- InGaZnO4 (indium gallium zinc oxide) (P2/m), pair made of the O vacancy and the Zn vacancy (VO–VZn), chemically ordered cations, lowest-energy relaxed structure in each charge state: hybrid DFT (HSE06) (remark: not checked against measurements) relaxation volume (charge +1, Fermi level at the valence band top) 1.5 Å³, relaxation volume (charge +1, Fermi level at the conduction band bottom) 5.2 Å³
- Ge-substituted GaN (P63mc, N-site dopant fraction 1.39%, dopant density 6.1×10²⁰ cm⁻³), periodically repeated neutral dopants, lattice constants fixed at the undoped r2SCAN values, no SOC: LAK on r2SCAN geometries (remark: not checked against measurements) computed mean energy of the majority-spin Ge p level in the gap (above the valence band edge) 0.75 eV, computed bottom of the majority-spin Ge p level in the gap (above the valence band edge) 0.65 eV, computed top of the majority-spin Ge p level in the gap (above the valence band edge) 0.81 eV, filling of the majority-spin Ge p level in the gap 100 %, share on Ge of the majority-spin Ge p level in the gap 29 %
- SiCl2 adsorbed on W(110): optB88-vdW//rev-vdW-DF2 (remark: the same calculation in rev-vdW-DF2 missed its lab check on binding energies; some starts fell apart, so it may be short-lived) harmonic free energy of adsorption at 10 Pa (200 °C) -1.64 eV, harmonic free energy of adsorption at 10 Pa (300 °C) -1.38 eV, harmonic free energy of adsorption at 10 Pa (400 °C) -1.12 eV
- H substituting for S in free-standing monolayer 2H-WS2: r2SCAN+rVV10 most stable charge with Fermi level in mid gap 0.00 e
- CH3C* → CH2C* + H* on the Sc/Si-terminated ScSi(010) surface (lattice constants c < a < b): RPBE//rev-vdW-DF2 (remark: not checked against measurements) reaction energy (each species adsorbed separately) 0.09 eV
- amorphous In-Ga-Zn oxide (In:Ga:Zn = 3:2:1), O atom (bonded to 1 In, 1 Ga and 1 Zn; 3.29 Å from the defect) at interstitial H (charge +1; as a hydroxyl; nearest metals Ga at 2.4 Å, Zn at 2.5 Å, Ga at 3.1 Å, In at 3.2 Å and Zn at 3.7 Å): HSE06 on r2SCAN geometries (remark: such values missed their lab check; a learned potential made the glass) quadrupole coupling C_Q of ¹⁷O 5.40 MHz
- beta-moly disilicide, Na at an interstitial site (Na_{i}), μi = μi(pure element) for every species: r2SCAN with HSE06 band edges (remark: an unsure finite-size correction; a lower state may be missing; not checked against measurements) formation energy with Fermi level in mid gap 8.28 eV, most stable charge with Fermi level in mid gap 0.00 e
- Pt (platinum) (Fm-3m), freestanding 0.23-nm-thick (111)-oriented thin film, 1 monolayer, 300 K, transport along [10-1]: DFT-PBEsol (remark: not checked against measurements) ballistic conductance per width (Fermi level shifted by -0.2 eV) 10.3 G₀/nm, ballistic conductance per width (Fermi level shifted by -0.1 eV) 8.61 G₀/nm, ballistic conductance per width (Fermi level shifted by +0.1 eV) 7.20 G₀/nm, ballistic conductance per width (Fermi level shifted by +0.2 eV) 6.48 G₀/nm
- free-standing GeO2(110) thin film (rutile, P42/mnm, 4 cation layers), 2 adsorbed H2O per face in a 2×1 cell (36 Å²): r2SCAN+rVV10 (remark: not checked against measurements) mean bond length in cation layer 1 (counted from the surface, mean of both faces) 1.894 Å, mean bond length in cation layer 2 (counted from the surface, mean of both faces) 1.888 Å
- SiOCH, modeled as methylated amorphous SiO2 with 2.8 Si-CH3 and 1.4 OH per nm², reaction [C2H3O2]* + Ru(cymene)(chd) → [C2H3O2]Ru(cymene)* + chd (Ru(cymene)(chd) = (1,3-cyclohexadiene)(p-cymene)ruthenium) at a full inhibitor layer of acetic acid (bound by AcOH + OH* → C2H3O2* + H2O; 0.7 per nm²), surface cell area 1.45 nm², p = 10 Pa: transition-state theory on r2SCAN+rVV10 (remark: not checked against measurements; from a constrained structure, not a true saddle; one patch of a glass that a learned potential made; the constraint may raise the top; the slab may have a lower form; the true top may be higher; with estimated vibrations) log10 of the net rate per site in s⁻¹, ignoring competing reactions (150 °C) -34.2, log10 of the net rate per site in s⁻¹, ignoring competing reactions (250 °C) -28.2, log10 of the net rate per site in s⁻¹, ignoring competing reactions (350 °C) -24.2
- S substituted for Si at the (211) twin boundary of C11b-type WSi2, solute replacing Si at 2.5 Å from the GB plane, coverage of 1 atom per 0.85 nm²: DFT (r2SCAN) (remark: not checked against measurements) segregation energy from a substitutional site in bulk WSi2 (negative if bound) -0.54 eV
- CF(ads) → C(ads) + F(ads) on Mo(110): RPBE//rev-vdW-DF2 activation barrier from the adsorbed reactant 0.76 eV
- In-Ga-Zn oxide (amorphous, 2:1:1 metal atomic ratio), O atom (bonded to 3 In and 1 Ga; 3.78 Å from the defect) at an O vacancy (charge 0; the missing O was bonded to 3 In and 1 Zn; nearest metals Zn at 1.8 Å, In at 1.9 Å, In at 2.1 Å, In at 2.2 Å and In at 3.6 Å): DFT (r2SCAN) (remark: not checked against measurements; a learned potential made the glass; includes a lasting rearrangement of the glass; with the core hole its sign may differ) initial-state O 1s binding-energy shift (relative to its element's mean in the defect-free film) 0.35 eV, initial-state O 1s binding-energy shift (relative to the same atom without the defect) -0.15 eV
- CO* dissociation to C* and O* on the Ru(10-15) surface in the presence of preadsorbed oxygen (14.8 atoms/nm²), A = 1.35 nm²: r2SCAN+rVV10//rev-vdW-DF2 (remark: the same calculation in rev-vdW-DF2 missed its lab check on clean surfaces' barriers; the barrier may be too high, as the path starts above the reactants' lowest state; the surface itself rearranges; the layer rearranges into a higher form than its reference, and a lower one may exist; the search may have missed a lower arrangement of the layer) activation barrier from the adsorbed reactant 3.49 eV, energy of the transition state relative to the gas-phase reactant 2.01 eV, energy of the transition state less that on the clean surface, both relative to the gas 3.47 eV
- two-atom system of uncharged Sr and Au in free space, zero of energy at infinitely separated atoms, lowest electronic state obtained: scalar-relativistic ωB97M-V (remark: not checked against measurements) interaction energy (0.35 Å apart) 10176.3 eV, interaction energy (0.4 Å apart) 7015.7 eV, interaction energy (0.45 Å apart) 4930.4 eV, interaction energy (0.5 Å apart) 3499.7 eV, interaction energy (0.6 Å apart) 1885.3 eV, interaction energy (0.7 Å apart) 1098.6 eV
- gaseous Ru(CO)4(OH2), name: aquatetracarbonylruthenium: ωB97M-V without VV10//ωB97X-D3(BJ) dipole moment 4.40 D
- complex of IrClF5 with Al(CH3)2F formed when IrF6 and Al(CH3)2Cl exchange ligands in the gas phase, spin quartet: ωB97X-D3(BJ) entropy at 298 K and 1 bar relative to the separated reactants -136.9 J/(mol K), F-Al distance (shorter additional bond between the two reactants) 1.84 Å, F-Al Mayer bond order (shorter additional bond between the two reactants) 0.58, F-Al distance (longer additional bond between the two reactants) 1.88 Å, F-Al Mayer bond order (longer additional bond between the two reactants) 0.54, F-Cl distance (additional bond between the two reactants) 4.02 Å
- free-standing (011) slab of polar orthorhombic (Pca21) Hf0.5Zr0.5O2 with 4 cation layers, bare faces, alternately stacked Hf and Zr planes, polar direction parallel to c: PBEsol on r2SCAN+rVV10 geometries (remark: not checked against measurements; it may have no barrier to the lower form; only metastable) vacuum level at the polarization's positive face minus that at its negative face -0.45 eV
- TaP (I41md), free-standing 1.2 nm diameter [100] nanowire, 24 atoms per repeat, as Ta12P12, 300 K, current along the wire: RPBE on rescaled r2SCAN geometries (remark: not checked against measurements; functionals differ widely on its moments; another spin state competes; the k-mesh may miscount a channel) ballistic conductance 5.86 G₀, ballistic conductance per cross-sectional area 0.394 ×10¹⁵ S/m², ratio to the bulk's ballistic conductance per area 7.81, ratio to the bulk's conductivity (at the same constant relaxation time) 3.83, share of the ballistic conductance in the majority spin channel 57 %
- amorphous In-Ga-Zn oxide (In:Ga:Zn = 5:1:6), H atom (neighbours In at 1.78 Å (which has 4 O); nearest O at 2.45 and 2.47 Å) at an O vacancy holding one H (charge 0; as H on metal; the missing O was bonded to 2 In and 2 Zn; nearest metals In at 2.0 Å, Zn at 2.0 Å, In at 2.2 Å, Zn at 2.7 Å and Ga at 3.6 Å): LAK on r2SCAN geometries (remark: a learned potential made the glass; this form is never the stable one in HSE06) net s spin on the atom (in its PAW sphere) 0.016 electrons
- transition state for formation of Ir(SiH3)Cl2 and HCl from IrCl3 and SiH4 by homogeneous vapor-phase silylation, triplet PES, step 2/2: ωB97X-D3(BJ) magnitude of the imaginary frequency 683 cm-1, Ir-H distance (additional bond between the two reactants) 1.63 Å, Ir-H Mayer bond order (additional bond between the two reactants) 0.52, total Hirshfeld charge on the first reactant's atoms -0.15 e, net spin population on the first reactant's atoms 1.97
- In-Ga-Zn oxide (amorphous, 4:2:3 metal atomic ratio), Zn atom (bonded to 4 O; 2.98 Å from the defect) at interstitial H (charge -1; as H on metal; nearest metals In at 1.8 Å, Ga at 2.3 Å, Ga at 2.7 Å, Zn at 2.8 Å and Zn at 3.0 Å): LAK on r2SCAN geometries (remark: such values missed their lab check; a learned potential made the glass; usually not the lowest form at this charge) quadrupole coupling C_Q of ⁶⁷Zn 28.4 MHz
- Ni adsorbed on free-standing monolayer 1T-ZrS2: rev-vdW-DF2 most stable charge with Fermi level in mid gap 0.00 e
- two-atom system of uncharged Mn and Rh in free space, energetically lowest electronic state obtained: scalar-relativistic r2SCAN highest occupied orbital energy (1.2 Å apart) -3.67 eV, highest occupied orbital energy (1.3 Å apart) -3.73 eV, highest occupied orbital energy (1.4 Å apart) -3.78 eV, highest occupied orbital energy (1.5 Å apart) -3.70 eV, highest occupied orbital energy (1.6 Å apart) -3.97 eV, highest occupied orbital energy (1.8 Å apart) -4.52 eV